First-principles data

Calculations on PbCo₂(HPO₄)(PO₄)(OH)·H₂O in P2₁/m, monoclinic with r2SCAN+U shifted to the HSE06 gap yield an onset of direct absorption at 1 per μm of 5.05 eV, a calculated onset above band gap of 0.28 eV, an onset of direct absorption at 10 per μm of 6.27 eV, a direct absorption at 589 nm of 0.00 per μm and an efficiency of an ideal solar cell 0.5 μm thick by direct absorption of 0.0 %.
With r2SCAN shifted to the HSE06 gap, we obtain for NbNaCs₂OF₅ in I4mm, tetragonal an onset of direct absorption at 1 per μm of 3.70 eV, a calculated onset above band gap of 0.46 eV, an onset of direct absorption at 10 per μm of 7.54 eV, a direct absorption at 589 nm of 0.00 per μm and an efficiency of an ideal solar cell 0.5 μm thick by direct absorption of 0.3 %.
Calculations on Rb₂Np₃O₁₄Te₂ in P1̄, triclinic with r2SCAN shifted to the HSE06 gap yield an onset of direct absorption at 1 per μm of 3.74 eV, a calculated onset above band gap of 0.37 eV, an onset of direct absorption at 10 per μm of 4.60 eV, a direct absorption at 589 nm of 0.00 per μm and an efficiency of an ideal solar cell 0.5 μm thick by direct absorption of 0.5 %.
With r2SCAN+U shifted to the HSE06 gap, we obtain for BaCoCr2O8 in C2/m an onset of direct absorption at 1 per μm of 2.99 eV, a calculated onset above band gap of 0.43 eV, an onset of direct absorption at 10 per μm of 3.22 eV, a direct absorption at 589 nm of 0.00 per μm and an efficiency of an ideal solar cell 0.5 μm thick by direct absorption of 4.2 %.
With r2SCAN shifted to the HSE06 gap, we obtain for Sr₂ZrSnO₆ (strontium zirconium tin oxide) in P2₁/c, monoclinic an onset of direct absorption at 1 per μm of 6.36 eV, a calculated onset above band gap of 0.43 eV, an onset of direct absorption at 10 per μm of 6.68 eV, a direct absorption at 589 nm of 0.00 per μm and an efficiency of an ideal solar cell 0.5 μm thick by direct absorption of 0.0 %.
With r2SCAN+rVV10 shifted to the HSE06 gap, we obtain for C₁₄H₁₀O₂N₄ in P1̄, triclinic an onset of direct absorption at 1 per μm of 4.13 eV, a calculated onset above band gap of 0.15 eV, an onset of direct absorption at 10 per μm of 4.44 eV, a direct absorption at 589 nm of 0.00 per μm and an efficiency of an ideal solar cell 0.5 μm thick by direct absorption of 0.0 %.
Calculations on Rb₂KCo₂F₇ (rubidium potassium cobalt fluoride) in Imm2, orthorhombic with r2SCAN+U shifted to the HSE06 gap yield an onset of direct absorption at 1 per μm of 6.13 eV, a calculated onset above band gap of 1.01 eV, an onset of direct absorption at 10 per μm of 7.22 eV, a direct absorption at 589 nm of 0.00 per μm and an efficiency of an ideal solar cell 0.5 μm thick by direct absorption of 0.0 %.
Calculations on SrMg14MnO16 in Pmmm with r2SCAN+U shifted to the HSE06 gap yield an onset of direct absorption at 1 per μm of 4.96 eV, a calculated onset above band gap of 1.94 eV, an onset of direct absorption at 10 per μm of 5.98 eV, a direct absorption at 589 nm of 0.00 per μm and an efficiency of an ideal solar cell 0.5 μm thick by direct absorption of 0.2 %.
Calculations on Tl2ZrI2Cl4 in C2/m with r2SCAN+rVV10 shifted to the HSE06 gap yield an onset of direct absorption at 1 per μm of 3.43 eV, a calculated onset above band gap of 0.20 eV, an onset of direct absorption at 10 per μm of 3.55 eV, a direct absorption at 589 nm of 0.00 per μm and an efficiency of an ideal solar cell 0.5 μm thick by direct absorption of 1.5 %.
Calculations on Ra₂SrTi₃O₉ (radium strontium titanium oxide) in Cmm2, orthorhombic with r2SCAN shifted to the HSE06 gap yield an onset of direct absorption at 1 per μm of 3.85 eV, a calculated onset above band gap of 0.49 eV, an onset of direct absorption at 10 per μm of 4.12 eV, a direct absorption at 589 nm of 0.00 per μm and an efficiency of an ideal solar cell 0.5 μm thick by direct absorption of 0.5 %.
Calculations on MnBaSi₃O₉ in P6̄c2, hexagonal with r2SCAN+U shifted to the HSE06 gap yield an onset of direct absorption at 1 per μm of 4.17 eV, a calculated onset above band gap of 0.05 eV, an onset of direct absorption at 10 per μm of 4.49 eV, a direct absorption at 589 nm of 0.00 per μm and an efficiency of an ideal solar cell 0.5 μm thick by direct absorption of 0.0 %.
Calculations on Cs₆PbCl₈ (cesium lead chloride) in R3̄, rhombohedral with r2SCAN shifted to the HSE06 gap + spin-orbit coupling yield an onset of direct absorption at 1 per μm of 4.59 eV, a calculated onset above band gap of 0.03 eV, an onset of direct absorption at 10 per μm of 4.59 eV, a direct absorption at 589 nm of 0.00 per μm and an efficiency of an ideal solar cell 0.5 μm thick by direct absorption of 0.0 %.
With r2SCAN shifted to the HSE06 gap, we obtain for HoSeF in Pnma, orthorhombic (remark: 4f levels left out) an onset of direct absorption at 1 per μm of 3.34 eV, a calculated onset above band gap of 0.45 eV, an onset of direct absorption at 10 per μm of 3.88 eV, a direct absorption at 589 nm of 0.00 per μm and an efficiency of an ideal solar cell 0.5 μm thick by direct absorption of 2.1 %.
Calculations on Ba₂InO₇H₇ in C2/c, monoclinic with r2SCAN shifted to the HSE06 gap yield an onset of direct absorption at 1 per μm of 5.65 eV, a calculated onset above band gap of 0.22 eV, an onset of direct absorption at 10 per μm of 6.53 eV, a direct absorption at 589 nm of 0.00 per μm and an efficiency of an ideal solar cell 0.5 μm thick by direct absorption of 0.0 %.
With r2SCAN+rVV10 shifted to the HSE06 gap, we obtain for RbLiPb₂Br₆ (rubidium lithium lead bromide) in R3, rhombohedral an onset of direct absorption at 1 per μm of 3.62 eV, a calculated onset above band gap of 0.12 eV, an onset of direct absorption at 10 per μm of 3.91 eV, a direct absorption at 589 nm of 0.00 per μm and an efficiency of an ideal solar cell 0.5 μm thick by direct absorption of 0.8 %.
With r2SCAN shifted to the HSE06 gap, we obtain for CaTi4(AsO4)6 in R-3 an onset of direct absorption at 1 per μm of 4.87 eV, a calculated onset above band gap of 0.01 eV, an onset of direct absorption at 10 per μm of 5.11 eV, a direct absorption at 589 nm of 0.00 per μm and an efficiency of an ideal solar cell 0.5 μm thick by direct absorption of 0.0 %.
Calculations on KAcS₂O₈ in P1̄, triclinic with r2SCAN shifted to the HSE06 gap yield an onset of direct absorption at 1 per μm of 8.34 eV, a calculated onset above band gap of 0.46 eV, an onset of direct absorption at 10 per μm of 8.58 eV, a direct absorption at 589 nm of 0.00 per μm and an efficiency of an ideal solar cell 0.5 μm thick by direct absorption of 0.0 %.
Calculations on AcTlTeO₆ in P3̄1c, trigonal with r2SCAN shifted to the HSE06 gap yield an onset of direct absorption at 1 per μm of 4.34 eV, a calculated onset above band gap of 0.86 eV, an onset of direct absorption at 10 per μm of 4.79 eV, a direct absorption at 589 nm of 0.00 per μm and an efficiency of an ideal solar cell 0.5 μm thick by direct absorption of 0.1 %.
Calculations on Bi₂TeO₅ in P2₁/c, monoclinic with r2SCAN shifted to the HSE06 gap yield an onset of direct absorption at 1 per μm of 3.27 eV, a calculated onset above band gap of 0.14 eV, an onset of direct absorption at 10 per μm of 3.46 eV, a direct absorption at 589 nm of 0.00 per μm and an efficiency of an ideal solar cell 0.5 μm thick by direct absorption of 2.5 %.
Calculations on Ba₂LaAlS₅ (barium lanthanum aluminum sulfide) in Cmc2₁, orthorhombic with r2SCAN+rVV10 shifted to the HSE06 gap yield an onset of direct absorption at 1 per μm of 3.30 eV, a calculated onset above band gap of 0.33 eV, an onset of direct absorption at 10 per μm of 4.35 eV, a direct absorption at 589 nm of 0.00 per μm and an efficiency of an ideal solar cell 0.5 μm thick by direct absorption of 2.1 %.
With r2SCAN+U shifted to the HSE06 gap, we obtain for Ca₂MnTaO₆ (calcium manganese tantalum oxide) in P1̄, triclinic an onset of direct absorption at 1 per μm of 3.41 eV, a calculated onset above band gap of 0.32 eV, an onset of direct absorption at 10 per μm of 4.60 eV, a direct absorption at 589 nm of 0.00 per μm and an efficiency of an ideal solar cell 0.5 μm thick by direct absorption of 1.4 %.
With r2SCAN shifted to the HSE06 gap, we obtain for KNaMoO2F4 in P4/nmm an onset of direct absorption at 1 per μm of 3.90 eV, a calculated onset above band gap of 0.54 eV, an onset of direct absorption at 10 per μm of 5.55 eV, a direct absorption at 589 nm of 0.00 per μm and an efficiency of an ideal solar cell 0.5 μm thick by direct absorption of 0.2 %.
With r2SCAN shifted to the HSE06 gap, we obtain for In₂Ti₂O₇ (indium titanium oxide) in C2/m, monoclinic an onset of direct absorption at 1 per μm of 4.96 eV, a calculated onset above band gap of 0.10 eV, an onset of direct absorption at 10 per μm of 5.09 eV, a direct absorption at 589 nm of 0.00 per μm and an efficiency of an ideal solar cell 0.5 μm thick by direct absorption of 0.0 %.
Calculations on C₇H₈ClNO₃S in Cc, monoclinic with r2SCAN+rVV10 shifted to the HSE06 gap yield an onset of direct absorption at 1 per μm of 5.16 eV, a calculated onset above band gap of 0.05 eV, an onset of direct absorption at 10 per μm of 5.20 eV, a direct absorption at 589 nm of 0.00 per μm and an efficiency of an ideal solar cell 0.5 μm thick by direct absorption of 0.0 %.
With r2SCAN shifted to the HSE06 gap, we obtain for CsTl₂TaO₄ (cesium thallium tantalum oxide) in Imm2, orthorhombic an onset of direct absorption at 1 per μm of 4.01 eV, a calculated onset above band gap of 0.03 eV, an onset of direct absorption at 10 per μm of 4.53 eV, a direct absorption at 589 nm of 0.00 per μm and an efficiency of an ideal solar cell 0.5 μm thick by direct absorption of 0.0 %.
Calculations on Ba₄Nb₂O₉ (barium niobium oxide) in P6₃/m, hexagonal with r2SCAN shifted to the HSE06 gap yield an onset of direct absorption at 1 per μm of 5.26 eV, a calculated onset above band gap of 0.10 eV, an onset of direct absorption at 10 per μm of 5.78 eV, a direct absorption at 589 nm of 0.00 per μm and an efficiency of an ideal solar cell 0.5 μm thick by direct absorption of 0.0 %.
Calculations on Rb2Cu(H2P2O7)2·2H2O in P-1 with r2SCAN shifted to the HSE06 gap yield an onset of direct absorption at 1 per μm of 6.29 eV, a calculated onset above band gap of 1.72 eV, an onset of direct absorption at 10 per μm of 7.00 eV, a direct absorption at 589 nm of 0.00 per μm and an efficiency of an ideal solar cell 0.5 μm thick by direct absorption of 0.0 %.
Calculations on NaAgPbCl₄ (sodium silver lead chloride) in Imma, orthorhombic with r2SCAN+rVV10 shifted to the HSE06 gap yield an onset of direct absorption at 1 per μm of 4.40 eV, a calculated onset above band gap of 0.19 eV, an onset of direct absorption at 10 per μm of 4.83 eV, a direct absorption at 589 nm of 0.00 per μm and an efficiency of an ideal solar cell 0.5 μm thick by direct absorption of 0.0 %.
Calculations on PbAs₂F₁₂ in P4̄m2, tetragonal with r2SCAN+rVV10 shifted to the HSE06 gap yield an onset of direct absorption at 1 per μm of 7.92 eV, a calculated onset above band gap of 0.60 eV, an onset of direct absorption at 10 per μm of 7.97 eV, a direct absorption at 589 nm of 0.00 per μm and an efficiency of an ideal solar cell 0.5 μm thick by direct absorption of 0.0 %.
Calculations on NaLuCr₂O₈ (sodium lutetium chromium oxide) in I4̄m2, tetragonal with r2SCAN shifted to the HSE06 gap yield an onset of direct absorption at 1 per μm of 3.61 eV, a calculated onset above band gap of 0.16 eV, an onset of direct absorption at 10 per μm of 4.02 eV, a direct absorption at 589 nm of 0.00 per μm and an efficiency of an ideal solar cell 0.5 μm thick by direct absorption of 0.8 %.
With r2SCAN shifted to the HSE06 gap, we obtain for BaCl₂F₈ in I4̄, tetragonal an onset of direct absorption at 1 per μm of 5.55 eV, a calculated onset above band gap of 0.07 eV, an onset of direct absorption at 10 per μm of 6.41 eV, a direct absorption at 589 nm of 0.00 per μm and an efficiency of an ideal solar cell 0.5 μm thick by direct absorption of 0.0 %.
With r2SCAN shifted to the HSE06 gap, we obtain for Li2YNpO6 in R-3 an onset of direct absorption at 1 per μm of 3.16 eV, a calculated onset above band gap of 0.01 eV, an onset of direct absorption at 10 per μm of 4.14 eV, a direct absorption at 589 nm of 0.00 per μm and an efficiency of an ideal solar cell 0.5 μm thick by direct absorption of 2.6 %.